Calculated properties

[HISS] Ge2MnSe4 (space group R-3m, rhombohedral), Ti incorporated on the Mn sublattice (Ti_Mn), 1 out of 4: total spin magnetic moment of the cell = 11.64 μB, max. atomic spin moment ms = 4.358 μB
[PBEsol+SOC] beta-germanium(IV) nitride, Ni incorporated on the Ge sublattice (Ni_Ge), 1 out of 18 (remark: doubtful: the moment doesn't fit the electron count, so bands are partly filled on this k-mesh): total spin magnetic moment of the cell = 3.82 μB, max. atomic spin moment ms = 1.664 μB, maximum absolute local orbital moment = 0.089 μB
[r²SCAN+rVV10] CaTl2HgF6 (space group P1, triclinic), neutral vacancy on the F sublattice (V_F) (site 5 of 6), 30-atom host supercell: total spin magnetic moment of the cell = 1 μB, max. atomic spin moment ms = 0.242 μB
[GGA-PBEsol] UWB4 (space group Cmmm, orthorhombic), neutral vacancy on the B sublattice (V_B) (site 1 of 3), 24-atom host supercell (remark: doubtful): total spin magnetic moment of the cell = 2.119 μB